DFT results

The (100) surface of Sr2Au2Sb (strontium gold antimonide) (Immm, #71) (11.4 Å slab) was studied in HSE06, where its E_vac − EF equals 3.1 eV.